Simulation summary

CuFeCl4, sheet, -0.5% biaxial strain in its plane by PBEsol -> magnetization M 0.83 μB/atom
WSeTe, 2D sheet, +2% in-plane biaxial strain by rev-vdW-DF2 -> minimum optical phonon frequency ω_min at the Γ point (imaginary modes negative) 134.0 1/cm